Calculated properties

compound & method & phonon cut-off frequency ν_max [cm-1] & average phonon frequency [cm-1] & equivalent Debye temperature for the first phonon frequency moment [K] & largest phonon DOS gap [cm-1] & zero-point energy [meV/atom] & isochoric specific heat capacity (298 K) [J/(g K)] \\
\hline
ThCr2Si2-type Ir2SmSi2 & r2SCAN & 454 & 219 & 420 & 146 & 40.7 & 0.188 \\